First-principles data

Crystal, System, Theory, Remark, Result
substitutional Mo on Ni sites at the Σ3 (111)[1-10] STGB in CsCl-structured NiAl, 1.76 solute atoms/nm², DFT-r2SCAN, -, shortest Mo-Al contact 2.55 Å; shortest Mo-Ni contact 2.77 Å; Bader-analysis charge state of the molybdenum solute (negative = electrons gained) -2.24 e; change in grain boundary normal expansion with respect to the clean boundary 0.06 Å
wurtzite ZnO, "S_O defect, +1 charge state, S = 1/2, symmetry close to C1", DFT-HSE06, this charge is never the stable one; not fully relaxed; probably depends on the cell's size; sensitive to the k-mesh, total spin-up minus spin-down population of the O atoms 0.60 electrons; total spin-up minus spin-down population of the S atoms 0.29 electrons; total spin-up minus spin-down population of the Zn atoms 0.11 electrons
"missing O atom with N added, near the boundary of amorphous HfO₂ on amorphous SiO₂", distance from interface 1 into the amorphous HfO₂: 2.0 Å, TASK, one site in one model; the glass itself may hold the carrier; the passivant doesn't stay bonded at the defect; the defect moves or rebonds away from this site; a nearby site is lower; a lower state of another sort isn't counted; includes a wider rearrangement of the stack; an unsure charge correction; the same calculation in HSE06 missed its lab check, (+5/+4) charge transition level above the VBM of amorphous HfO₂ 0.06 eV
cleavage of the Si–Ge bond by aqueous OH⁻ in the Si(GeH₃)(OH)₂-GeH₃ cluster model of SiGe, "microsolvated by 4 extra waters, 1 mol/L etchant, associative route", LC-ωPBE-D3(BJ)/SMD//B3LYP-D4, this method missed its lab check; ωB97M-V's barriers for Ge and SiGe are far above those from measured etch rates, activation free energy at 25 °C (largest rise from the reactants or any earlier minimum) 61.2 kJ/mol; log10 of the per-bond transition state theory rate in s⁻¹ at 25 °C in 1 M etchant 2.1